Calculated properties

Within DFT (PBEsol), Nd$_{2}$Cu$_{2}$Cd (space group Immm) is found to have a density of states N(E) averaged over approximately E$_{F}$ ± 0.2 eV of 2.509 states/eV per atom, a spin polarisation in the vicinity of the Fermi level of 74.08 % and a maximum local spin moment of 3.177 Bohr magnetons. Within DFT (r2SCAN), Ti$_{2}$ZnN (space group R$\bar{3}$m) ([1$\bar{1}$00] axis strained uniaxially by +2.4%) is found to have a density of states N(E) averaged over approximately E$_{F}$ ± 0.2 eV of 0.572 states/eV per atom, a mean Fermi speed of 3.106 10⁵ m/s, an energy relative to the unstrained structure of 5.103 meV/atom and a uniaxial stress (tension positive) of 5.443 GPa. Within DFT (r2SCAN), rock-salt mercuric sulfide (space group Fm$\bar{3}$m) is found to have a density of states N(E) averaged over approximately E$_{F}$ ± 0.2 eV of 0.444 states/eV per atom and a mean Fermi speed of 5.483 10⁵ m/s. NiCuAl (space group Imma) was studied in DFT (LDA), where its density of states N(E) averaged over approximately E$_{F}$ ± 0.2 eV equals 0.484 states/eV per atom. Sc2AgMg (space group Cmcm) was studied in OFR2, where its density of states N(E) averaged over approximately E$_{F}$ ± 0.2 eV equals 0.850 states/eV per atom. Sn2Hg2SeTe3 (space group R-3m) was studied in DFT (r2SCAN), where its density of states N(E) averaged over approximately E$_{F}$ ± 0.2 eV equals 0.329 states/eV per atom. CrAl$_{2}$Mo$_{2}$C$_{5}$ (space group R3m) was studied in SCAN+rVV10, where its density of states N(E) averaged over approximately E$_{F}$ ± 0.2 eV equals 0.455 states/eV per atom, its spin polarisation in the vicinity of the Fermi level equals 16.75 % and its maximum local spin moment equals 2.075 Bohr magnetons. Within mBEEF, Ca$_{2}$Pd$_{3}$AgGa$_{4}$ (space group P$\bar{4}$m2) (ε$_{biax}$ = -0.5% in the (001) plane) is found to have a density of states N(E) averaged over approximately E$_{F}$ ± 0.2 eV of 0.483 states/eV per atom. Within DFT (PBEsol), AuCuIn$_{2}$ (space group P3m1) is found to have a density of states N(E) averaged over approximately E$_{F}$ ± 0.2 eV of 0.401 states/eV per atom. Sr$_{2}$Os$_{4}$GeP$_{3}$ (space group Amm2) was studied in N12, where its density of states N(E) averaged over approximately E$_{F}$ ± 0.2 eV equals 0.402 states/eV per atom. ordered BaZnGe$_{0.5}$Sn$_{0.5}$ (space group P$\bar{6}$m2) ([0001] axis strained uniaxially by -3%) was studied in DFT (r2SCAN), where its density of states N(E) averaged over approximately E$_{F}$ ± 0.2 eV equals 0.180 states/eV per atom and its uniaxial stress (tension positive) equals -1.470 GPa. Within mBEEF, DyCuOSe (space group P4/nmm) (ε$_{biax}$ = -2.25% in the (100) plane) is found to have a density of states N(E) averaged over approximately E$_{F}$ ± 0.2 eV of 0.654 states/eV per atom, a spin polarisation in the vicinity of the Fermi level of -86.29 % and a maximum local spin moment of 4.582 Bohr magnetons. Ni$_{3}$Ge (space group Fm$\bar{3}$m) was studied in MN15-L, where its density of states N(E) averaged over approximately E$_{F}$ ± 0.2 eV equals 0.645 states/eV per atom and its mean Fermi speed equals 4.804 10⁵ m/s. Within DFT (PBEsol), Rh$_{3}$Cu$_{7}$ (space group Cm) is found to have a density of states N(E) averaged over approximately E$_{F}$ ± 0.2 eV of 0.810 states/eV per atom. delta′-niobium mononitride ([11$\bar{2}$0] axis strained uniaxially by +3%) was studied in hybrid DFT (HSE06), where its density of states N(E) averaged over approximately E$_{F}$ ± 0.2 eV equals 0.140 states/eV per atom. Ca$_{2}$SnPbAsP (space group P4mm) (ε$_{biax}$ = +3% in the (001) plane) was studied in HISS, where its density of states N(E) averaged over approximately E$_{F}$ ± 0.2 eV equals 0.212 states/eV per atom, its energy relative to the unstrained structure equals 17.43 meV/atom and its direction-averaged in-plane stress σ$_{ip}$ (positive for tension) equals 3.145 GPa.